First-principles data

HSE06 hybrid DFT gives a neutral missing Si atom in Ca₂Ir₂GeSi (P4mm) (24-atom cell, μi = μi(pure element)) (remark: doubtful: it includes the strain energy of another functional's geometry) a ΔEf of 3.33 eV.

HSE06 hybrid DFT gives a neutral Zr antisite on the Nb site in Zr₄NbN₄ (I4/m) (36-atom cell, μi = μi(pure element)) (remark: doubtful: it includes the strain energy of another functional's geometry) a ΔEf of -0.60 eV.

SevenNet-0 (machine-learned potential) gives a neutral Zn antisite on the Si site in SrCaZn₂Si₂ (P3̄m1) (24-atom cell, μi = μi(pure element)) a ΔEf of 0.64 eV.

WC gives a neutral Zn vacancy (next to 3 S and 1 Se) in Hg2Zn2S3Se (Pm) (32-atom cell, from the pure elements) (remark: doubtful: it includes the strain energy of another functional's geometry) a ΔEf of 3.28 eV.

HSE06 hybrid DFT predicts that a neutral In-on-Zr antisite (14-fold site) in Zr6MnIn2 (P-62m) (27-atom cell, from the pure elements) (remark: doubtful: it includes the strain energy of another functional's geometry) has a ΔEf of -0.10 eV.

DFT-LDA gives a neutral missing S atom in Hg₃ZnS₂Se₂ (Cmm2) (32-atom cell, μi = μi(pure element)) (remark: doubtful: it includes the strain energy of another functional's geometry) a ΔEf of 2.28 eV.

r2SCAN meta-GGA predicts that a neutral Cu antisite on the Pd site (next to 4 Cu and 8 Pd) in NbPd₆Cu (P4/mmm) (32-atom cell, μi = μi(pure element)) has a ΔEf of 0.04 eV.

rev-vdW-DF2 predicts that a neutral missing Se atom (site 1 of 5) in HfPt₄Se₁₀ (P3̄m1) (45-atom cell, μi = μi(pure element)) (remark: doubtful: it includes the strain energy of another functional's geometry) has a ΔEf of 1.93 eV.

SevenNet-0 (machine-learned potential) predicts that a neutral missing Ni atom in Zr₂RhNiCu₂In₂ (P4̄m2) (32-atom cell, μi = μi(pure element)) (remark: doubtful: it relaxed to a cell whose proportions differ from the given one's by over 8%) has a ΔEf of 0.94 eV.

DFT (PBEsol) predicts that a neutral Ti antisite on the Ge site in Na₂TiGeO₅ (P4/nmm) (36-atom cell, μi = μi(pure element)) has a ΔEf of -3.83 eV.

r2SCAN meta-GGA predicts that a neutral missing Pt atom (site 1 of 4) in MgPt₉Al₂ (P4/mmm) (48-atom cell, μi = μi(pure element)) has a ΔEf of 1.90 eV.

r2SCAN+SOC gives a neutral Sc vacancy in Sc2HfGa5 (I4mm) (64-atom cell, from the pure elements) (remark: doubtful: it includes the strain energy of another functional's geometry) a ΔEf of 2.38 eV.

r2SCAN+rVV10 gives a neutral N vacancy (next to 2 Co) in Ca2CoCuN2 (Pmmm) (24-atom cell, from the pure elements) (remark: doubtful: it includes the strain energy of another functional's geometry) a ΔEf of 4.35 eV.

BEEF-vdW predicts that a neutral Au interstitial in CaNi4Au8 (C2/m) (26-atom cell, from the pure elements) (remark: doubtful: it includes the strain energy of another functional's geometry) has a ΔEf of 3.19 eV.

r2SCAN meta-GGA predicts that a neutral missing F atom in Ag₆Mo₂O₇F₃Cl (P3m1) (38-atom cell, μi = μi(pure element)) (remark: doubtful: it includes the strain energy of another functional's geometry) has a ΔEf of 5.05 eV.

HSE06 hybrid DFT gives a neutral Cu interstitial in Ti4CuGaN2 (P-6m2) (32-atom cell, from the pure elements) (remark: doubtful: it includes the strain energy of another functional's geometry) a ΔEf of 0.27 eV.

vdW-DF2 predicts that a neutral Fe vacancy (7-fold site) in ScMo2Fe9 (R-3m) (36-atom cell, from the pure elements) (remark: doubtful: it includes the strain energy of another functional's geometry) has a ΔEf of 0.32 eV.

r2SCAN meta-GGA gives a neutral missing Cu atom (next to 3 Ag and 9 Cu) in Ag₄Cu₃ (R3̄m) (supercell size: 28 atoms, chemical potential limit: Cu-rich) a ΔEf of 0.90 eV.

r2SCAN+SOC gives a neutral missing Zn atom (next to 4 Ag and 8 Zn) in Ag₂Zn₅Al (I4/mmm) (32-atom cell, μi = μi(pure element)) a ΔEf of 0.18 eV.

AM05 predicts that a neutral Au antisite on the Sn site (site 2 of 3) in AuCu₅Sn₃Bi₃ (P3m1) (36-atom cell, μi = μi(pure element)) (remark: doubtful: it includes the strain energy of another functional's geometry) has a ΔEf of 0.63 eV.

r2SCAN meta-GGA predicts that a neutral missing O atom (site 3 of 3) in LaInO₃ (P2₁/m) (30-atom cell, μi = μi(pure element)) has a ΔEf of 4.09 eV.

r2SCAN+rVV10 gives a neutral missing Cs atom in Cs₂TiBr₅I (I4mm) (36-atom cell, μi = μi(pure element)) a ΔEf of 5.19 eV.

DFT (PBEsol) gives a neutral missing N atom (site 4 of 5) in Hf₈CN₇ (P2/m) (32-atom cell, μi = μi(pure element)) a ΔEf of 3.48 eV.

HSE06 hybrid DFT gives a neutral missing F atom (site 1 of 3) in SrCrF₅ (C2/c) (28-atom cell, μi = μi(pure element)) (remark: doubtful: it includes the strain energy of another functional's geometry) a ΔEf of 5.36 eV.